{"formula": "TaI adsorbate on Al-terminated Al₃Ta(110) bearing 9.3 C atoms nm⁻²", "case": "lateral cell area: 1.4 nm²", "xc": "rev-vdW-DF2", "remark": "this method missed its lab check on clean surfaces; the surface itself rearranges; the layer rearranges into a lower form than its reference; the layer has a lower arrangement that the search missed; the search may have missed a lower arrangement of the layer; may include a further rebuilding of the surface", "E_form (ref. Ta(s), HI(g), H₂(g)) [eV]": -2.43, "change in E_ads with respect to the pristine surface (positive = less strongly bound) [eV]": -2.19}
{"formula": "Mo_Si defect 2.6 Å beneath the Si/Ti-terminated (0001) surface of Ti₅Si₃", "xc": "rev-vdW-DF2", "Δz of Mo from the topmost clean-surface atoms (positive outward) [Å]": -2.50, "Mo displacement from the ideal lattice site [Å]": 0.23, "distance from the molybdenum atom to its nearest titanium neighbor [Å]": 2.57, "distance from the molybdenum atom to its nearest silicon neighbor [Å]": 2.72, "net Bader charge of Mo [e]": -1.32, "maximum displacement of the host atoms [Å]": 0.21}
{"formula": "interfacial Ge dangling bond (Si₂Ge back-bonds) at SiO₂ on unstrained Si₀.₅Ge₀.₅(001)", "case": "0.9 Å into the Si0.5Ge0.5 from interface 1, total charge 0, reaction: Ge-H → bare Ge + H in a nearby bond", "xc": "r²SCAN + harmonic transition-state theory", "remark": "one path at one site in one model; the products have a lower arrangement; only H's modes are counted, with one too many at the saddle; no tunnelling; the same calculation in HSE06 missed its lab check", "H/D KIE for the reverse step at 125 °C": 1.2, "H/D KIE for the reverse step at 400 °C": 1.1}
{"formula": "gaseous C3H8", "case": "name: propane", "xc": "binary-encounter-Bethe (BEB) theory on G0W0 levels//ωB97X-D3(BJ)", "remark": "not checked against measurements", "k_iz (Maxwellian, T_e = 2 eV) [m³/s]": 1e-16, "k_iz (Maxwellian, T_e = 3 eV) [m³/s]": 1.2e-15, "k_iz (Maxwellian, T_e = 5 eV) [m³/s]": 9.8e-15, "k_iz (Maxwellian, T_e = 10 eV) [m³/s]": 5.9e-14}
{"formula": "O vacancy near the amorphous ZrO₂/amorphous Al₂O₃ interface", "case": "d_int = 1.9 Å (in a-Al₂O₃, from interface #1)", "xc": "HISS", "remark": "one site in one model; one charge is only metastable; includes a wider rearrangement of the stack; a lower structure may be missing; the same calculation in HSE06 missed its lab check", "ε(+2/+1) − E_VBM, a-ZrO₂ [eV]": 6.90}
{"formula": "the aqueous cleavage of the Cd-Te bond of Cd(OH)(H2O)2-TeH (a cluster model of CdTe) by HF", "case": "3 further explicit waters, etchant at 1 mol/L, a path on which the metal first binds the new group", "xc": "ωB97M-V/C-PCM//B3LYP-D4", "remark": "this method missed its lab check; the metal has fewer neighbors than in many solids, so may react far more easily than its film; the metal may hold too few waters; ωB97M-V's barriers on metals are below measured ones", "activation free energy at 25 °C (largest rise from the reactants or any earlier minimum) [kJ/mol]": 69.6, "per-bond log10 TST rate (rate in s⁻¹) for 1 M etchant at T = 25 °C": 0.6}
{"formula": "CuCl (110) surface", "case": "ligand transfer Cl* + SiI(CH3)3 → I* + SiCl(CH3)3, which hands I to a top Cu atom (originally bonded to 3 Cl), A = 1.60 nm² per surface cell", "xc": "r²SCAN+rVV10", "remark": "not checked against measurements; the whole slab distorted, so it may not be the real surface", "binding energy of the reactant on the surface before reaction (negative if bound) [eV]": -0.76, "overall reaction energy, separated reactants to separated products [eV]": -0.41, "reaction energy to the adsorbed products, referenced to the separated reactants, excluding desorption [eV]": -0.75, "E_des of the gaseous product [eV]": 0.33, "reaction energy with the surface in its lowest-energy configuration found, separated reactants to separated products [eV]": -0.69}
{"formula": "amorphous indium-zinc oxide (2:1 In:Zn)", "case": "In atom (bonded to 6 O; 3.40 Å from the defect) at interstitial H (charge -1; as H on metal; nearest metals In at 1.8 Å, In at 1.9 Å, In at 3.0 Å, In at 3.4 Å and Zn at 3.7 Å)", "xc": "r2SCAN meta-GGA", "remark": "such values missed their lab check, which had only other elements; a learned potential made the glass; usually not the lowest form at this charge; includes a lasting rearrangement of the glass", "¹¹⁵In nuclear quadrupole coupling constant (C_Q) [MHz]": -171, "EFG asymmetry parameter η": 0.10}
{"formula": "monoclinic gallia", "case": "Li–Hf complex (Li_{Ga}–Hf_{Ga}), charge +1, spin 1, on the Ga site with 4 O at a mean 1.84 Å and the Ga site with 6 O at a mean 2.00 Å, about C1 symmetry, nucleus: O with 2 Ga at 1.89 to 2.01 Å and 1 Li at 1.93 Å, 2.99 Å from the atom with the most spin", "xc": "r²SCAN on HSE06 geometries", "remark": "in a test radical the isotropic part was over 25% off the all-electron value", "a_iso(¹⁷O) [MHz]": -51.3, "¹⁷O anisotropic HFCC A_aniso (A∥ = A_iso + 2A_aniso) [MHz]": -58.5}
{"formula": "polar orthorhombic (Pca21) ZrO2 with Sc on 3.12% of the cation sites and H on 1.56% of the anion sites", "case": "stress-free, one quasi-random Zr31ScO63H cell", "xc": "r2SCAN meta-GGA", "⟨ε^S⟩, static relative permittivity": 25.5, "κ along the long axis a (static, fixed strain)": 21.6, "static dielectric tensor component ε_22 at constant strain": 27.3, "static dielectric constant along the polar c axis at fixed strain": 27.5}
{"formula": "corundum (aluminium oxide)", "case": "Zn–N complex (Zn_{Al}–N_{O}), charge 0, spin 1, about C1 symmetry, nucleus: Zn with 5 O at 1.91 to 2.22 Å and 1 N at 2.28 Å, part of the defect, 2.28 Å from the atom with the most spin", "xc": "HSE06 hybrid DFT", "remark": "the isotropic part lacks core polarization", "smallest-magnitude principal value of the ⁶⁷Zn hyperfine tensor [MHz]": -5.56, "zinc-67 hyperfine interaction along the principal axis of intermediate coupling strength [MHz]": -13.6, "zinc-67 hyperfine interaction along the principal axis of strongest coupling [MHz]": -14.8}
{"formula": "H/GaAs(110) with 17.7 H atoms nm⁻² adsorbed on the originally clean surface", "case": "A = 1.35 nm² per surface cell", "xc": "r²SCAN+rVV10", "remark": "a rebuilt layer, which a real surface needn't reach", "average Bader atomic charge before the modification, for lifted surface Ga bonded to 2 of the added H [e]": 0.68, "mean Bader charge of lifted surface Ga bonded to 2 H from the added atoms, after modification [e]": 1.04, "average length on the unmodified surface of the back bonds to As that stay intact, for surface Ga later lifted and bonded to 2 added H [Å]": 2.417, "mean intact Ga–As back-bond length after modification for a raised surface Ga atom bound to 2 added H [Å]": 2.540}
{"formula": "the gas-phase protolysis AlH(CH3)2 + H2O2 → AlH(CH3)(OOH) + CH4", "xc": "CCSD(T)//ωB97X-D3(BJ)", "remark": "the same calculation in ωB97M-V missed its lab check on activation energies", "activation enthalpy ΔH‡ at 298 K for the singlet pathway from isolated reactants [kJ/mol]": -5.6}
{"formula": "dissociation of adsorbed Cu(CH₃CH(CH₃)NC(CH₃)NC(CH₃)CH₃) into adsorbed Cu and adsorbed CH₃CH(CH₃)NC(CH₃)NC(CH₃)CH₃ on Al/Cu-terminated θ-CuAl₂(101)", "xc": "RPBE//rev-vdW-DF2", "activation barrier relative to the adsorbed reactant [eV]": 0.31}
{"formula": "α-cristobalite SiO2(101) with 4.9 single silanols per nm²", "case": "band of the Si-O stretch of O bonded to Hf and Si (mixed with the Hf-O stretch of O bonded to Hf and Si; one mode per cell) at the reacting site before the step O-Hf(OMe)3* + H2S → O-Hf(OMe)2(SH)* + MeOH (earlier: Hf(OMe)4 monomer binds at O-H and loses OMe as MeOH), 1.6 nm² cell", "xc": "DFT (PBEsol)", "mean bond distance of the stretching bonds [Å]": 1.614}
{"formula": "Si diffusion along the Σ17 (530)[001] symmetric tilt grain boundary in bcc Mo", "xc": "r2SCAN meta-GGA", "remark": "this method missed its lab check", "Si–V pair migration energy along [001] (Mo sites) [eV]": 1.69, "Si–V pair migration energy along [35̄0] (Mo sites) [eV]": 2.16, "Si interstitial/interstitialcy migration energy, [001] direction [eV]": 1.86, "Si interstitial/interstitialcy migration energy, [35̄0] direction [eV]": 2.52}